Calculated properties

According to MS-PBEl, Ti₂MoSb [P4/mmm] (remark: doubtful: it includes the strain energy of another functional's geometry) has a formation energy of -0.38 eV per atom. According to GGA-PBEsol, NaSr₂AcTe₂Se₂ [P2/m] (+2% uniaxial strain parallel to [010]) has a lowest optical phonon at the zone centre (negative if imaginary) of 41.80 cm⁻¹. At the GGA-PBEsol level, AlGaP₂O₈ [Cm] (in the AlGaV₂O₈ lattice) shows a computed band gap of 1.70 eV. According to vdW-DF-cx, SrNiC [P42/mmc] has a density of states within about 0.4 eV of the Fermi level of 0.477 states/eV per atom. At the r²SCAN level, LiZnAs [F4̄3m] (in the LiZnP lattice) shows a mean distance to the nearest neighbour of 2.469 Å and a mean distance from the As site to its 8 nearest neighbours of 2.469 Å. At the M11 level, Cs₂PbZn₂Se₄ [C2/m] (in the Cs₂PbZn₂S₄ lattice) shows a computed band gap of 6.47 eV. According to r²SCAN, 15R-ZnS [R3m] (ε_biax = +1.5% in the (0001) plane) has a density of 4.045 g/cm³, a mean distance to the nearest neighbour of 2.342 Å, a shortest distance from S to its first shell of neighbours of 2.339 Å, a longest distance from S to its first shell of neighbours of 2.354 Å and a strain normal to the (0001) plane of -0.877 %. In experiments on unstrained ZnS (phase not stated), the density is 4.04 g/cm³. According to r²SCAN, VW₄ [R3̄m] has a volume of 15.4 Å³ per atom. At the r²SCAN level, SrMg₂N₂ [P3̄m1] (ε_biax = +1% in the (0001) plane) shows a strain normal to the (0001) plane of -0.524 %. According to PBEsol+D3(BJ), MgZnSe2 [P-4m2] (+0.75% shear strain between [100] and [001]) has an energy relative to the unstrained cell of 0.101 meV/atom and a shear stress of 0.190 GPa. At the GGA-PBEsol level, BaLaZn₂Ga₂ [P3̄m1] shows a density of states within about 0.2 eV of the Fermi level of 0.435 states/eV per atom, a shear modulus (Hill average) of 29.54 GPa, a Young's modulus (Hill average) of 73.60 GPa, an elastic constant C11 of 114.4 GPa, an elastic constant C12 of 18.04 GPa and an elastic constant C13 of 28.75 GPa. According to r²SCAN, CaIrAl₃ [I4mm] has a formation energy of -0.58 eV per atom.